DFT results

r2SCAN+rVV10 gives RbKGeSeS2 [C2/m] an E_form of -1.1 eV atom⁻¹.
DFT-r2SCAN gives MgPd6In5 [Cmmm] a color coordinate L* of 72, a CIELAB a* of 18, a b* of 9 and a CIELAB chroma C* of 20.
DFT-r2SCAN predicts that Ba2TaN3 [Cmcm] has a magnitude of e²qQ/h at the Ta site of 1255 MHz and a highest ν_NQR(Ta) of 257 MHz.
DFT-r2SCAN gives HfTiRu2H6 [Amm2] a DOS(E_F) (with SOC) of 0.27 per eV per atom and a cohesive energy E_c including the spin-orbit interaction of 4.04 eV atom⁻¹.
DFT-r2SCAN gives TiZnSb [P4/nmm] a mean Bader atomic volume of titanium of 12.2 Å³, a mean Bader atomic volume of zinc of 16.2 Å³ and a mean Bader atomic volume of antimony of 28.8 Å³.
DFT-r2SCAN gives CaIr2In3 [Cmcm] an E_form of -0.4 eV atom⁻¹.
DFT-r2SCAN predicts that Sr2Pd3In2 [C2/m] has a volume per atom of 24 Å3/atom.
DFT-r2SCAN predicts that NbRhB3 [Cmcm] has a real part of the dielectric function at 633 nm of 4.1 and an Im(ε) at 633 nm of 26.
DFT-r2SCAN gives VMnFeSi [F-43m] an ε″ (interband, 0.5 eV) of 0.23, an ε″ (interband, 0.75 eV) of 0.64, an ε″ (interband, 1 eV) of 2.5, an ε″ (interband, 1.25 eV) of 9.1, an ε″ (interband, 1.5 eV) of 18 and an ε″ (interband, 2 eV) of 46.
DFT-r2SCAN predicts that Cs3LiP2O7 [C222_1] has a shortest P–O distance of 1.52 angstrom, a shortest Li–O distance of 1.99 angstrom and a shortest Cs–O distance of 3.01 angstrom.
DFT-r2SCAN gives YZr [Pbcm] a DOS at E_F of 0.89 per eV per atom.
r2SCAN+rVV10 gives C14H18Cl2HgN2 [P-4b2] an average electron effective mass of 1.80 m_e.